DFT results

When SiH2Cl adsorbed on Si-terminated CoSi2(111) precovered with 4.0 (Cp) per nm² (1.49 nm² cell) is calculated with rev-vdW-DF2 (remark: the surface itself rearranges), the shortest bond from adsorbate Si to surface Si is 2.27 Å, the shortest bond from adsorbate Si to surface Co is 2.31 Å, the shortest bond from adsorbate H to surface Co is 1.58 Å, the longest Si-H bond length within the adsorbate is 1.71 Å and the Si-Cl bond length within the adsorbate is 2.12 Å. When vacancy-compensated Ca-doped ZrO₂ in the antipolar Pbca structure, 3.12% Ca on cation sites, 1.56% V_O on O sites (Zr₃₁CaO₆₃ SQS supercell, one configuration, matched to the polar phase's (001) plane at 0% biaxial strain, own lowest-energy orientation) is calculated with r²SCAN+rVV10 (remark: not checked against measurements), the shortest edge of the pseudocubic cell is 5.065 Å, the middle edge of the pseudocubic cell is 5.092 Å and the longest edge of the pseudocubic cell is 5.273 Å.